Simulation summary

formula	symmetry	method	mean electron effective mass [electron masses]
NaCd2InS4	I-42m	r2SCAN	0.21